DFT-r2SCAN predicts that the (010) surface of Ta5Nb2W5 (C2/m) has a surface energy γ of 2.87 J m⁻². DFT-r2SCAN gives a (110)-oriented surface of tetragonal niobium phosphide (NbP) (I4<sub>1</sub>md, No. 109) a surface energy γ of 2.30 J m⁻². DFT-r2SCAN gives a (100)-oriented surface of tetragonal In<sub>2</sub>Zn<sub>5</sub>S<sub>8</sub> (I-4m2, No. 119) a surface energy γ of 0.47 J m⁻². DFT-PBEsol gives a (10-12)-oriented surface of hexagonal Sn<sub>3</sub>Zr<sub>5</sub>O (P6<sub>3</sub>/mcm, No. 193) a surface energy γ of 1.56 J m⁻². DFT-r2SCAN predicts that a (211)-oriented surface of tetragonal BeCaSi<sub>2</sub>N<sub>4</sub> (I-4, No. 82) (remark: may be polar) has a surface energy γ of 1.28 J m⁻². DFT-r2SCAN gives a (001)-oriented surface of orthorhombic TcTi<sub>7</sub>Al<sub>16</sub>O<sub>40</sub> (Fmm2, No. 42) a surface energy γ of 1.32 J m⁻². r²SCAN+rVV10 gives a (113)-oriented surface of tetragonal ordered Sn<sub>0.75</sub>Si<sub>0.25</sub> (P-4m2, No. 115) a surface energy γ of 0.85 J m⁻². r²SCAN+rVV10 gives a (001)-oriented surface of monoclinic tetraphosphorus heptoxide (P<sub>4</sub>O<sub>7</sub>) (P2<sub>1</sub>/c, No. 14) a surface energy γ of 0.17 J m⁻².